DFT results

- tetragonal In₅Sn₃ in P4/mmm, tetragonal, Pb-on-Sn substitution (PbSn) (site 1 of 2), with 16.7% lead: r2SCAN lattice constant a 3.418 Å, lattice constant c 18.52 Å, mean distance from the doped site to its 12 nearest neighbours 3.399 Å, change in volume per atom 1.347 %